Computed values

Cu<sub>4</sub>Rh<sub>3</sub> (space group I4/mmm) was studied in DFT-r2SCAN, where its average Bader volume per Rh atom equals 14.4 Å³ and its average Bader volume per Cu atom equals 11.2 Å³.